Simulation summary

Crystal & Space group & Theory & Shear modulus (Hill average) [GPa] & Young's modulus (Hill average) [GPa] & Poisson's ratio (Hill average) & Longitudinal speed of sound in a polycrystal [km/s] & Transverse speed of sound in a polycrystal [km/s] & Elastic Debye temperature [K] \\
\hline
BaNCOCl & P2_1/m, no. 11 & SevenNet-l3i5 (machine-learned potential) & 13.61 & 35.39 & 0.300 & 3.680 & 1.966 & 239.8 \\